First-principles data

Within PBEsol, FeCuSbAsS6 [R3] is found to have a DOS within ~0.2 eV of EF of 0.509 states/eV per atom, a spin polarization near the Fermi level of -0.32 % and a largest on-site spin moment of 0.311 μB.
Within PBEsol, ordered Hf0.5Ti0.5NiSi [#38] (+3% (001) biaxial strain) is found to have a DOS within ~0.2 eV of EF of 0.712 states/eV per atom, a strain energy per atom of 16.77 meV per atom and an avg. in-plane stress (+ = tension) of 5.830 GPa.
Within LAK, barium technetium oxide (Ba2TcO4) [#139] is found to have a DOS within ~0.2 eV of EF of 0.377 states/eV per atom.
TaSe2 [Fmm2] (+2% biaxial strain in the (010) plane) was studied in optB88-vdW, where its DOS within ~0.2 eV of EF equals 0.893 states/eV per atom, its mean Fermi velocity ⟨vF⟩ equals 2.359 10⁵ m/s, its strain energy per atom equals 11.38 meV per atom and its avg. in-plane stress (+ = tension) equals 3.742 GPa.